Simulation summary

Within HSE06 hybrid DFT, tetragonal Hf2FePtSb2 [I-42d] (remark: doubtful: it includes the strain energy of another functional's geometry) is found to have a formation energy of -0.68 eV/atom.
Within HSE06 hybrid DFT, orthorhombic Ta7Mo [Cmmm] (remark: doubtful: it includes the strain energy of another functional's geometry) is found to have a formation energy of -0.06 eV/atom.